DFT results

| Formula | System | Method | Remark | Formation energy with Fermi level at valence band top (charge +2) [eV] |
|---|---|---|---|---|
| C-type dysprosium oxide | Cl$_{\mathrm{i}}$ center, with the pure elements as reservoirs | HSE | a lower state may be missing; the guest's 4f shell is frozen; not checked against measurements | 1.40 |